Relaxed structures from a DFT study of B on O's site in Zn2SnO4 (P4122)

They can include metastable forms and reference structures, such as a clean host or a free molecule. Learned potentials proposed many of the starting structures, and made any amorphous part.

A periodic cell (BO159Sn40Zn80, charge +5), relaxed in r2SCAN:
280
Lattice="6.133 12.266 -8.6148 6.133 12.266 8.6148 12.266 -6.133 -8.6148" pbc="T T T"
Zn 17.021 6.129 -15.08
O 18.349 7.678 -15.133
O 16.798 3.186 -12.995
O 16.848 6.054 -12.978
O 16.867 9.34 -12.99
Zn 18.391 10.933 -12.986
Sn 15.323 4.706 -12.905
O 13.839 6.078 -12.873
O 13.859 9.334 -12.851
Zn 16.756 7.675 -11.88
Sn 19.737 9.104 -10.968
O 12.319 10.698 -10.852
O 15.192 10.685 -10.865
Sn 13.696 3.051 -10.763
O 15.182 4.542 -10.85
O 12.332 4.553 -10.846
Zn 13.625 6.122 -10.771
Sn 13.693 9.2 -10.779
O 18.49 10.641 -10.768
Zn 19.673 12.281 -10.77
Zn 13.625 -0.011 -10.742
O 12.326 1.553 -10.717
O 15.184 1.559 -10.68
O 12.32 7.698 -10.718
O 15.182 7.701 -10.685
O 18.417 7.659 -10.654
O 18.442 13.839 -10.733
O 21.319 13.806 -10.688
Zn 16.806 4.518 -9.691
Zn 10.751 4.557 -9.694
Zn 10.712 10.715 -9.707
Zn 16.792 10.68 -9.674
O 13.834 0.047 -8.66
O 13.843 2.91 -8.691
O 13.792 6.18 -8.672
O 13.844 9.063 -8.709
O 7.818 9.152 -8.725
O 7.707 12.332 -8.683
O 13.822 12.311 -8.688
O 19.919 12.344 -8.66
Zn 18.333 13.678 -8.655
Sn 21.414 13.716 -8.654
O 19.984 15.201 -8.717
Zn 12.268 -4.764 -8.625
O 10.727 0.05 -8.561
Zn 12.286 1.37 -8.599
Sn 15.331 1.415 -8.608
O 16.757 6.132 -8.556
O 10.668 6.174 -8.564
Zn 18.276 7.368 -8.615
Zn 12.259 7.516 -8.615
Sn 15.286 7.548 -8.616
Sn 9.242 7.579 -8.617
O 10.704 12.317 -8.569
O 16.823 12.307 -8.58
Zn 12.27 13.631 -8.628
Sn 15.315 13.684 -8.639
O 16.825 15.173 -8.569
O 10.71 2.93 -8.523
O 16.852 9.013 -8.547
O 10.704 9.064 -8.534
Zn 13.825 -1.576 -7.562
Zn 19.941 16.861 -7.559
Zn 7.731 4.532 -7.475
Zn 13.813 4.561 -7.545
Zn 13.806 10.705 -7.55
Zn 7.724 10.799 -7.489
Zn 19.894 11.24 -7.11
O 9.324 1.587 -6.557
O 9.313 7.731 -6.561
O 15.465 7.689 -6.552
O 18.366 7.718 -6.593
O 21.645 13.737 -6.606
O 9.361 13.837 -6.557
O 15.485 13.831 -6.57
O 9.361 -4.572 -6.543
Sn 10.851 -3.082 -6.46
Zn 10.881 -0.018 -6.482
O 12.204 1.542 -6.488
O 15.48 1.541 -6.527
Zn 10.9 6.132 -6.456
Zn 16.97 6.12 -6.45
O 6.055 7.72 -6.472
O 12.194 7.7 -6.518
Sn 10.836 9.21 -6.456
Sn 16.938 9.181 -6.469
Zn 10.901 12.268 -6.469
Zn 16.931 12.273 -6.453
O 12.214 13.828 -6.507
O 18.362 13.793 -6.548
Sn 10.849 15.321 -6.478
Sn 16.995 15.314 -6.505
Zn 17.045 18.401 -6.491
O 9.369 -1.59 -6.375
O 12.228 -1.579 -6.405
Sn 10.843 3.057 -6.449
O 15.46 4.531 -6.374
O 9.342 4.558 -6.377
O 12.203 4.562 -6.402
Sn 4.643 9.214 -6.422
O 6.061 10.667 -6.429
O 9.347 10.713 -6.356
O 12.205 10.707 -6.399
O 15.457 10.669 -6.391
O 18.275 10.712 -6.364
O 12.213 16.827 -6.415
O 15.5 16.79 -6.439
O 18.352 16.82 -6.424
O 21.58 16.791 -6.377
Zn 7.719 13.765 -5.47
Zn 7.674 1.572 -5.418
Zn 13.832 1.556 -5.394
Zn 13.808 7.684 -5.379
Zn 13.844 13.805 -5.405
Zn 19.966 19.952 -5.402
Zn 7.734 7.699 -5.329
Zn 19.916 13.842 -5.346
O 10.71 -0.063 -4.354
O 4.547 3.211 -4.441
O 10.675 3.21 -4.39
O 16.836 3.201 -4.384
O 10.683 6.085 -4.374
O 16.832 6.068 -4.373
O 16.82 9.318 -4.407
O 10.682 9.354 -4.386
O 16.816 12.198 -4.366
O 16.862 15.436 -4.433
O 10.68 15.49 -4.369
Sn 15.39 16.907 -4.392
Sn 9.244 16.987 -4.372
Zn 12.324 17.026 -4.374
O 13.907 18.329 -4.397
O 16.849 18.328 -4.397
Zn 6.143 -1.385 -4.32
Sn 9.201 -1.432 -4.314
O 7.694 -0.05 -4.302
O 7.672 3.216 -4.261
Zn 6.131 4.705 -4.279
Sn 9.196 4.704 -4.308
Sn 15.326 4.692 -4.31
Zn 12.255 4.772 -4.312
O 4.582 6.059 -4.27
O 7.666 6.052 -4.281
O 13.831 6.065 -4.253
Sn 9.212 10.849 -4.291
Sn 15.323 10.816 -4.314
Zn 6.138 10.862 -4.316
Zn 12.276 10.89 -4.313
Zn 18.359 10.877 -4.26
O 10.701 12.232 -4.331
O 19.955 12.191 -4.281
O 7.781 15.486 -4.288
Zn 18.42 17.015 -4.33
O 10.726 18.332 -4.309
O 13.868 -0.097 -4.18
O 13.853 3.182 -4.228
O 13.843 9.331 -4.23
O 19.987 9.333 -4.224
O 7.709 9.36 -4.218
O 7.695 12.225 -4.238
O 13.836 12.212 -4.246
O 13.88 15.45 -4.246
O 19.988 15.46 -4.229
Zn 10.675 1.571 -3.25
Zn 10.787 13.846 -3.253
Zn 16.913 19.958 -3.304
Zn 4.576 1.562 -3.24
Zn 4.577 7.705 -3.168
Zn 10.722 7.696 -3.24
Zn 16.833 7.684 -3.232
Zn 16.863 13.812 -3.247
Zn 10.71 19.985 -3.244
Zn 14.002 18.482 -2.44
O 9.044 4.548 -2.25
O 15.262 16.836 -2.289
O 12.49 16.883 -2.337
Zn 7.495 -0.002 -2.177
Sn 7.559 3.053 -2.166
Sn 13.683 3.08 -2.176
O 2.915 4.539 -2.191
O 6.186 4.55 -2.208
O 15.204 4.527 -2.242
O 12.32 4.572 -2.222
Zn 7.499 6.117 -2.15
Zn 13.639 6.14 -2.164
Sn 13.716 9.192 -2.159
O 6.172 10.671 -2.202
O 9.051 10.719 -2.214
O 12.358 10.716 -2.22
O 15.209 10.677 -2.244
O 18.457 10.685 -2.205
Zn 7.46 12.197 -2.174
Zn 13.69 12.261 -2.166
Sn 13.767 15.331 -2.179
Sn 13.727 21.484 -2.193
O 2.929 1.573 -2.09
O 6.184 1.56 -2.122
O 9.044 1.567 -2.095
O 6.206 7.691 -2.093
O 9.065 7.713 -2.088
O 12.329 7.708 -2.107
O 15.201 7.696 -2.074
O 18.456 7.671 -2.111
Sn 7.573 9.185 -2.148
Sn 19.816 9.177 -2.148
O 15.215 13.842 -2.075
O 15.23 20 -2.079
O 8.977 13.871 -2.02
O 12.319 13.883 -2.034
O 12.347 19.886 -2.018
O 9.011 16.671 -1.931
Zn 4.593 4.565 -1.057
Zn 10.697 4.581 -1.096
Zn 16.831 4.603 -1.106
Zn 10.754 10.627 -1.135
Zn 16.839 10.694 -1.071
Zn 12.053 18.042 -0.947
B 9.771 16.711 -0.769
O 10.284 17.929 -0.295
O 1.584 2.908 -0.084
O 7.705 2.913 -0.098
O 7.706 6.191 -0.059
O 13.845 6.187 -0.073
O 7.722 9.061 -0.085
O 13.862 9.052 -0.088
O 7.649 12.344 -0.051
O 13.906 12.299 -0.06
O 13.854 15.213 -0.099
Sn 3.086 1.43 -0.023
O 4.576 6.186 0.048
O 10.714 6.188 0.036
Zn 6.14 7.502 -0.002
Zn 12.282 7.501 -0.016
Sn 9.216 7.556 -0.022
Sn 15.344 7.558 -0.005
O 10.796 12.316 0.011
Sn 9.251 13.511 -0.044
Zn 12.401 13.565 -0.005
Sn 15.384 13.701 -0.012
O 10.041 15.555 -0.033
O 13.73 18.512 0.021
O 4.57 2.916 0.078
O 16.838 6.164 0.061
O 4.552 9.035 0.089
O 16.84 9.043 0.086
O 10.703 9.059 0.056
O 10.713 21.227 0.077
Zn 12.458 20.229 0.207
Zn 7.7 4.563 1.048
Zn 7.668 10.645 1.105
Zn 13.867 10.672 1.079
O 9.283 13.928 1.942
O 9.365 7.731 2.038
O 12.129 13.939 1.964
Zn 4.78 6.13 2.117
O 6.072 7.699 2.097
O 12.223 7.707 2.082
Sn 10.855 9.21 2.116
Sn 10.735 15.411 2.119
O 12.107 16.891 2.055
O 3.228 4.557 2.216
Sn 4.689 9.189 2.154
O 6.055 10.706 2.198
O 9.356 10.73 2.193
O 12.228 10.719 2.181
Zn 10.951 12.273 2.17
O 9.317 16.93 2.31
Zn 10.908 18.47 2.363
Zn 7.723 7.716 3.146
Zn 7.646 13.832 3.247
O 10.694 9.354 4.186
O 10.704 12.24 4.199
Sn 9.213 10.847 4.27
Zn 6.127 10.896 4.292
O 7.698 12.204 4.334
O 7.718 9.326 4.37
Sn 9.199 16.966 4.398
O 9.069 10.697 6.338
O 6.191 10.661 6.406
Zn 7.517 12.26 6.45

A periodic cell (BO159Sn40Zn80, charge +4, atomic moments summing to 0.7 μB), relaxed in r2SCAN with forces of up to 0.12 eV/Å left:
280
Lattice="6.133 12.266 -8.6148 6.133 12.266 8.6148 12.266 -6.133 -8.6148" pbc="T T T"
Zn 17.033 6.145 -15.072
O 18.36 7.698 -15.112
O 16.794 3.187 -12.995
O 16.838 6.055 -12.989
O 16.839 9.34 -12.991
Sn 15.322 4.707 -12.908
O 13.834 6.083 -12.877
O 13.847 9.348 -12.855
Zn 18.409 10.873 -12.923
Zn 16.774 7.678 -11.873
O 12.315 10.707 -10.857
O 15.185 10.694 -10.862
Sn 13.7 3.057 -10.76
O 15.185 4.55 -10.849
O 12.335 4.56 -10.842
Zn 13.631 6.13 -10.772
Sn 13.689 9.206 -10.783
O 18.475 10.672 -10.769
Zn 19.663 12.295 -10.772
Zn 13.629 -0.004 -10.737
O 12.327 1.56 -10.709
O 15.184 1.565 -10.673
O 18.393 7.62 -10.701
O 12.319 7.703 -10.721
O 15.174 7.705 -10.689
Sn 19.757 9.107 -10.743
O 21.322 13.831 -10.685
O 18.438 13.861 -10.725
Zn 16.815 4.531 -9.688
Zn 10.754 4.559 -9.69
Zn 10.718 10.727 -9.703
Zn 16.797 10.693 -9.676
O 13.841 2.916 -8.689
O 13.8 6.186 -8.672
O 13.841 9.064 -8.712
O 7.828 9.163 -8.727
O 7.704 12.342 -8.68
O 13.82 12.318 -8.684
O 19.923 12.351 -8.671
Zn 18.338 13.684 -8.651
Sn 21.418 13.722 -8.65
O 19.984 15.214 -8.71
Zn 12.269 -4.751 -8.611
O 13.834 0.048 -8.649
Zn 12.286 1.372 -8.592
Sn 15.33 1.42 -8.598
O 16.768 6.144 -8.552
O 10.675 6.178 -8.564
Zn 18.303 7.385 -8.641
Zn 12.264 7.518 -8.616
Sn 9.247 7.582 -8.619
Sn 15.298 7.555 -8.619
O 10.696 12.327 -8.558
O 16.822 12.317 -8.572
Zn 12.264 13.641 -8.62
Sn 15.315 13.692 -8.633
O 16.826 15.184 -8.566
O 10.723 0.058 -8.545
O 10.709 2.932 -8.517
O 16.841 9.026 -8.547
O 10.71 9.071 -8.535
Zn 13.81 10.706 -7.551
Zn 19.939 16.879 -7.556
Zn 13.835 -1.568 -7.529
Zn 7.733 4.537 -7.466
Zn 13.817 4.566 -7.542
Zn 7.726 10.806 -7.487
Zn 19.895 11.165 -7.182
O 9.319 7.733 -6.562
O 15.462 7.697 -6.551
O 18.358 7.715 -6.589
O 15.484 13.837 -6.564
O 21.64 13.753 -6.602
O 9.359 -4.562 -6.543
Sn 10.849 -3.069 -6.455
Zn 10.899 -0.008 -6.454
O 9.328 1.597 -6.547
O 12.214 1.552 -6.479
O 15.476 1.551 -6.518
Zn 10.901 6.138 -6.453
Zn 16.986 6.124 -6.457
O 6.05 7.725 -6.474
O 12.199 7.702 -6.518
Sn 10.841 9.213 -6.456
Sn 16.942 9.183 -6.472
Zn 10.901 12.274 -6.458
Zn 16.946 12.275 -6.454
O 9.343 13.85 -6.536
O 12.212 13.835 -6.507
O 18.362 13.803 -6.547
Sn 10.839 15.328 -6.453
Sn 16.993 15.32 -6.503
Zn 17.043 18.412 -6.489
O 9.366 -1.575 -6.376
O 12.235 -1.577 -6.372
Sn 10.851 3.062 -6.444
O 15.463 4.54 -6.372
O 9.349 4.562 -6.371
O 12.207 4.57 -6.4
Sn 4.639 9.222 -6.422
O 6.059 10.672 -6.433
O 9.351 10.707 -6.364
O 12.211 10.709 -6.402
O 15.46 10.675 -6.389
O 18.282 10.712 -6.368
O 12.208 16.832 -6.41
O 15.5 16.797 -6.438
O 18.349 16.83 -6.423
O 21.574 16.798 -6.379
Zn 13.836 1.541 -5.36
Zn 7.661 1.577 -5.426
Zn 13.812 7.693 -5.377
Zn 7.712 13.82 -5.387
Zn 13.839 13.807 -5.402
Zn 19.92 13.839 -5.352
Zn 19.966 19.962 -5.402
Zn 7.732 7.697 -5.336
O 4.548 3.219 -4.442
O 10.678 3.214 -4.385
O 16.834 3.208 -4.377
O 10.686 6.087 -4.369
O 16.835 6.076 -4.369
O 10.687 9.346 -4.39
O 16.823 9.327 -4.406
O 16.82 12.205 -4.366
O 16.865 15.443 -4.431
O 10.704 15.481 -4.354
Sn 15.389 16.912 -4.391
Zn 12.321 17.032 -4.368
O 13.91 18.337 -4.407
O 16.851 18.336 -4.397
Zn 6.138 -1.363 -4.335
Sn 9.2 -1.422 -4.314
O 10.724 -0.071 -4.343
O 7.693 -0.039 -4.299
O 7.677 3.218 -4.255
Zn 6.129 4.715 -4.283
Sn 9.196 4.707 -4.302
Sn 15.329 4.703 -4.312
Zn 12.257 4.775 -4.309
O 4.576 6.067 -4.275
O 7.669 6.055 -4.277
O 13.833 6.074 -4.252
Sn 9.213 10.843 -4.296
Sn 15.326 10.821 -4.313
Zn 6.134 10.868 -4.314
Zn 12.274 10.892 -4.306
Zn 18.366 10.887 -4.264
O 7.691 12.202 -4.261
O 10.71 12.217 -4.346
O 19.956 12.202 -4.267
Sn 9.244 16.956 -4.286
Zn 18.418 17.018 -4.328
O 10.721 18.326 -4.293
O 13.877 -0.096 -4.163
O 13.854 3.195 -4.221
O 13.838 9.34 -4.223
O 19.981 9.341 -4.217
O 7.709 9.351 -4.225
O 13.84 12.213 -4.246
O 13.888 15.455 -4.246
O 19.985 15.463 -4.228
O 7.77 15.481 -4.132
Zn 16.92 19.978 -3.315
Zn 4.574 1.568 -3.244
Zn 10.677 1.567 -3.249
Zn 4.576 7.707 -3.168
Zn 10.72 7.699 -3.236
Zn 16.837 7.694 -3.234
Zn 10.764 13.822 -3.228
Zn 16.864 13.818 -3.243
Zn 10.709 19.984 -3.243
Zn 14.014 18.499 -2.455
O 15.271 16.848 -2.289
O 12.508 16.905 -2.332
Zn 7.496 0.003 -2.176
Sn 7.558 3.057 -2.164
Sn 13.684 3.093 -2.169
O 9.045 4.55 -2.245
O 15.206 4.545 -2.239
O 2.919 4.55 -2.194
O 6.183 4.553 -2.205
O 12.324 4.589 -2.217
Zn 13.648 6.157 -2.164
Sn 7.567 9.186 -2.153
Sn 13.709 9.21 -2.151
O 6.166 10.663 -2.213
O 9.049 10.699 -2.227
O 12.347 10.729 -2.202
O 15.208 10.691 -2.241
O 18.457 10.694 -2.202
Zn 7.467 12.203 -2.191
Zn 13.686 12.273 -2.165
Sn 13.769 15.344 -2.179
Sn 13.734 21.495 -2.194
O 2.932 1.581 -2.079
O 6.18 1.564 -2.117
O 9.045 1.57 -2.089
Zn 7.501 6.118 -2.146
O 6.202 7.687 -2.088
O 9.06 7.708 -2.089
O 12.33 7.718 -2.104
O 15.202 7.714 -2.071
O 18.457 7.685 -2.104
Sn 19.825 9.189 -2.138
O 9.049 13.797 -2.103
O 15.225 13.855 -2.067
O 15.239 20.012 -2.081
O 12.343 13.884 -2.049
O 12.357 19.902 -2.019
O 9.116 16.718 -1.935
Zn 4.589 4.57 -1.051
Zn 10.698 4.588 -1.095
Zn 16.836 4.615 -1.105
Zn 10.722 10.698 -1.11
Zn 16.84 10.709 -1.067
Zn 12.084 18.068 -0.943
B 9.862 16.753 -0.766
O 10.324 17.989 -0.256
O 1.577 2.924 -0.073
O 7.704 2.917 -0.095
O 7.71 6.192 -0.054
O 13.846 6.203 -0.071
O 7.715 9.05 -0.085
O 13.859 9.066 -0.083
O 7.641 12.292 -0.068
O 13.887 12.316 -0.056
Sn 9.152 13.614 -0.068
O 13.859 15.228 -0.098
O 10.186 15.602 -0.052
Sn 3.077 1.448 -0.004
O 10.718 6.199 0.038
Zn 6.138 7.498 0.007
Zn 12.28 7.518 -0.014
Sn 9.216 7.563 -0.025
Sn 15.346 7.574 -0.003
O 10.717 12.391 0.017
Zn 12.358 13.577 -0.025
Sn 15.371 13.706 0.001
O 13.741 18.527 0.038
O 4.563 2.928 0.096
O 4.569 6.186 0.065
O 16.839 6.178 0.066
O 4.549 9.04 0.094
O 10.695 9.082 0.053
O 16.844 9.056 0.09
O 10.71 21.246 0.077
Zn 12.458 20.255 0.21
Zn 7.69 4.566 1.055
Zn 7.667 10.654 1.093
Zn 13.862 10.691 1.08
O 9.279 13.964 1.947
O 9.369 7.739 2.037
O 12.138 13.947 1.964
O 6.063 7.695 2.105
O 12.22 7.722 2.081
Sn 10.854 9.229 2.114
Zn 10.907 12.297 2.131
Sn 10.75 15.422 2.105
O 12.124 16.905 2.085
Zn 4.754 6.128 2.15
Sn 4.689 9.192 2.158
O 6.059 10.701 2.208
O 9.345 10.73 2.198
O 12.213 10.745 2.168
O 3.212 4.552 2.274
O 9.315 16.934 2.297
Zn 10.896 18.474 2.352
Zn 7.721 7.728 3.138
Zn 7.651 13.846 3.234
O 10.697 9.368 4.184
O 10.697 12.253 4.186
Zn 6.131 10.902 4.292
Sn 9.209 10.859 4.269
O 7.697 12.219 4.337
O 7.722 9.332 4.372
Sn 9.198 16.969 4.387
O 9.076 10.709 6.34
O 6.197 10.677 6.408
Zn 7.524 12.278 6.45

A periodic cell (BO63Sn16Zn32, charge +3), relaxed in r2SCAN with forces of up to 0.23 eV/Å left:
112
Lattice="6.133 6.133 -8.6148 6.133 -6.133 -8.6148 -6.133 6.133 -8.6148" pbc="T T T"
Zn 4.873 6.115 -23.707
O 4.582 3.215 -21.665
O 4.588 6.086 -21.654
Zn 6.171 4.739 -21.599
O 7.75 3.205 -21.524
Sn 3.104 4.698 -21.55
Zn 4.481 7.709 -20.577
O 2.974 4.572 -19.477
O 6.284 4.656 -19.485
O 6.226 1.64 -19.379
Sn 7.622 3.122 -19.444
O 2.974 1.607 -19.291
O 9.101 1.626 -19.346
O 2.911 7.693 -19.343
Zn 4.646 4.499 -18.432
O 4.803 6.348 -17.503
O 7.722 2.904 -17.39
O 1.61 0.087 -17.272
O 7.743 0.103 -17.348
Zn 6.162 1.412 -17.298
Sn 9.264 1.456 -17.296
O 1.623 2.954 -17.29
O 1.614 6.18 -17.281
Sn 3.085 7.547 -17.301
O 1.694 9.071 -17.326
O 4.619 0.089 -17.174
Zn 0.058 1.426 -17.222
Sn 3.101 1.459 -17.227
O 10.748 0.109 -17.126
O 4.589 2.984 -17.131
Zn 1.569 4.578 -16.138
Zn 7.862 3.592 -15.618
O 3.203 7.795 -15.262
O 3.215 1.609 -15.158
O 6.13 1.614 -15.152
O 9.183 1.815 -15.217
O -0.089 7.674 -15.202
Zn 4.842 -0.011 -15.117
O -0.047 1.592 -15.119
Sn -1.386 3.102 -15.087
Sn 4.683 3.055 -15.056
Zn -1.457 6.154 -15.124
Sn -1.418 9.207 -15.12
O -0.003 10.667 -15.063
O 9.391 -1.53 -15.017
O 6.211 4.445 -14.966
O -0.044 4.615 -15.036
O 3.279 4.629 -14.95
Zn 4.287 6.35 -14.607
Zn 1.574 1.606 -13.973
Zn 1.476 7.699 -14.024
Zn 7.663 1.498 -13.886
O 4.611 -2.948 -13.082
O 4.626 -0.088 -13.063
Sn 3.122 -1.465 -13.033
O 1.61 -0.091 -13
O -1.548 3.228 -13.021
O 4.584 3.173 -12.996
Zn 0.037 4.781 -12.951
O -1.546 6.114 -13.008
Zn 6.146 -1.433 -12.908
O 7.705 -0.106 -12.865
Sn -3.01 4.718 -12.873
O 1.636 6.067 -12.933
O 7.736 -2.901 -12.814
O 7.736 3.215 -12.827
Sn 3.054 4.585 -12.81
Zn 6.145 4.759 -12.824
O 4.556 5.995 -12.753
O 1.557 3.176 -12.689
Zn 4.583 1.48 -11.855
Zn -1.533 7.715 -11.87
Zn 1.446 0.087 -10.982
O 2.956 -1.537 -10.935
O 0.062 4.677 -10.869
Zn 1.42 6.225 -10.857
O 6.203 -1.555 -10.802
Zn 7.508 -0.007 -10.786
O 2.9 1.475 -10.768
Sn 7.57 3.065 -10.756
O -3.161 4.533 -10.821
O 2.971 4.635 -10.789
O 6.242 4.581 -10.775
O 6.243 -4.544 -10.694
Sn 7.602 -3.036 -10.738
O -0.123 1.592 -10.672
O 6.193 1.557 -10.696
Sn 1.428 3.207 -10.523
Zn -1.516 4.705 -9.776
Zn 4.55 -1.501 -9.706
Zn 4.624 4.651 -9.678
B -0.372 1.316 -9.28
O 0.973 0.823 -8.762
Sn 2.984 1.629 -8.695
O -1.145 2.577 -8.661
O 4.368 0.127 -8.581
Zn 6.089 1.32 -8.649
O 4.577 2.98 -8.568
O 4.579 -3.159 -8.541
Zn -4.512 4.587 -7.564
Zn 1.664 4.766 -7.514
Zn 0.306 -0.156 -7.353
O 3.1 1.67 -6.614
Sn -1.28 3.024 -6.548
O -2.783 4.503 -6.506
O 0.051 4.516 -6.494
O 3.236 -1.531 -6.338
O -0.151 1.367 -6.185
Zn 1.632 1.573 -5.245
O 1.595 -0.081 -4.208
Zn -1.491 1.62 -3.198
Zn 1.419 0.017 -2.118

A periodic cell (BO63Sn16Zn32, charge +5), relaxed in r2SCAN with forces of up to 0.22 eV/Å left:
112
Lattice="6.133 6.133 -8.6148 6.133 -6.133 -8.6148 -6.133 6.133 -8.6148" pbc="T T T"
Zn 4.752 6.154 -23.5
O 4.52 3.175 -21.649
O 7.671 3.186 -21.451
Sn 3.047 4.668 -21.459
Zn 6.094 4.682 -21.529
O 4.556 6.036 -21.495
Zn 4.511 7.676 -20.444
Sn 7.512 3.051 -19.376
O 2.887 4.504 -19.428
O 6.137 4.529 -19.422
O 2.925 1.55 -19.298
O 9.003 1.527 -19.278
O 6.132 1.562 -19.319
O 2.918 7.642 -19.279
Zn 4.525 4.512 -18.296
O 1.539 0.071 -17.302
O 7.622 0.073 -17.256
O 1.601 2.916 -17.317
O 7.692 2.928 -17.3
O 1.599 6.145 -17.271
O 1.586 9.028 -17.311
O 4.555 0.033 -17.154
Sn 3.087 1.423 -17.215
Zn 6.066 1.417 -17.216
Sn 9.122 1.429 -17.226
O 4.523 6.129 -17.179
Zn 0.094 7.415 -17.222
Sn 3.064 7.54 -17.212
Zn 0.14 1.505 -17.133
O 4.553 2.911 -17.099
Zn 1.609 4.552 -16.155
Zn 1.52 10.694 -16.184
Zn 7.672 4.518 -16.102
O 9.378 1.459 -15.193
O -0.136 7.758 -15.235
O -0.07 1.51 -15.141
O 6.074 1.541 -15.096
O 3.192 1.58 -15.142
Sn -1.425 3.037 -15.089
O -0.03 4.522 -15.055
Zn -1.318 6.104 -15.066
Zn 4.754 6.103 -15.146
O 3.21 7.655 -15.118
O -0.147 10.716 -15.095
O 3.149 -1.588 -14.996
O 5.991 -1.548 -14.952
Zn 4.671 0.007 -15.039
Sn 4.704 3.041 -15.034
O 3.262 4.603 -14.967
O 6.059 4.575 -14.976
O 9.298 -1.498 -14.922
Zn 1.569 1.489 -14.028
Zn 7.686 1.534 -13.961
Zn 1.511 7.705 -14.024
O 4.519 -2.855 -13.024
O -1.504 3.162 -13.025
O 4.542 3.227 -12.952
Zn 0.027 4.745 -12.98
Zn 6.256 4.709 -12.979
O -1.519 6.046 -13.015
Sn 3 -1.41 -12.928
Zn 6.069 -1.347 -12.866
O 7.673 -0.092 -12.857
O 4.493 -0.032 -12.935
O 1.646 3.212 -12.881
O 7.79 3.15 -12.85
Sn -3.006 4.645 -12.943
Sn 3.096 4.712 -12.946
O 7.688 -2.966 -12.823
O 1.487 -0.061 -12.839
O 1.591 6.048 -12.82
O 4.57 6.035 -12.558
Zn -1.579 7.669 -11.886
Zn 4.605 1.567 -11.829
Sn 1.36 2.949 -10.936
O -3.09 4.473 -10.871
O 6.408 4.575 -10.936
Sn 7.545 -3.123 -10.777
O 2.889 -1.604 -10.836
O 6.175 -1.627 -10.813
Zn 1.291 -0.083 -10.756
Sn 7.621 3.007 -10.775
O 0.114 4.498 -10.782
Zn -4.434 6.058 -10.78
Zn 1.238 6.15 -10.765
Zn 7.497 -0.054 -10.738
O 6.083 -4.614 -10.65
O 0.017 1.529 -10.616
O 2.832 1.556 -10.612
O 6.165 1.566 -10.641
Zn 5.138 5.889 -10.597
O 2.896 4.352 -10.499
Zn 4.564 -1.673 -9.735
Zn -1.531 4.548 -9.644
B 3.656 4.404 -9.315
O 4.178 5.646 -8.922
O 4.575 -3.371 -8.554
O 4.642 -0.019 -8.585
O 1.502 0.058 -8.63
Sn 3.115 1.214 -8.639
Zn -0.102 1.252 -8.585
O 3.938 3.241 -8.597
O -1.534 2.875 -8.518
Zn 1.477 5.066 -7.118
O 3.165 1.608 -6.65
O -0.077 1.558 -6.519
Sn -1.476 3.065 -6.46
Sn 4.602 3.115 -6.476
O 3.238 -1.619 -6.415
Zn 1.54 1.545 -5.372
O 1.658 -0.077 -4.28
Zn -1.704 1.799 -3.264
